Computed values

rhombohedral LiHF$_{2}$ [R$\bar{3}$m] was studied in PBEsol, where its computed energy band gap equals 8.1 eV.
monoclinic Pb$_{4}$CdS$_{2}$Te$_{3}$ [Cm] (at 4 GPa) was studied in HSE06, where its computed energy band gap equals 0.7 eV.